[HSE] SnNi6Hf (space group No. 123), neutral tin on the hafnium site, cell size N_atoms = 32: density of electronic states g(E) within roughly 0.4 eV on either side of the Fermi level = 0.264 states/eV per atom
[GGA-PBEsol] Co9Se8 (space group No. 139), neutral cobalt interstitial, cell size N_atoms = 34: density of electronic states g(E) within roughly 0.4 eV on either side of the Fermi level = 0.600 states/eV per atom, spin polarisation near the Fermi level = -8.32 %, M_tot per cell = 0.966 μ_B, largest atomic spin magnetic moment = 0.830 μ_B